Calculated properties

With RPBE//rev-vdW-DF2, we obtain for CH2CH2I on Rh(111) with 5.0 preadsorbed I atoms per nm² (1.01 nm² cell) (remark: the same calculation in rev-vdW-DF2 missed its lab check on clean surfaces; an adsorbed state may be short-lived) a ΔEf (vs. CH4(g), HI(g), H2(g)) of 3.43 eV.
Calculations on NH2 adsorbed on CH2CHCHCH2-precovered Mo(110) with 1.8 CH2CHCHCH2 per nm² (1.12 nm² cell) with r2SCAN+rVV10//rev-vdW-DF2 (remark: the same calculation in rev-vdW-DF2 missed its lab check on clean surfaces; the layer has a lower arrangement that the search missed) yield a formation energy (reference species: NH3(g), H2(g)) of -1.38 eV and a change in E_ads with respect to the pristine surface (positive = less strongly bound) of -0.07 eV.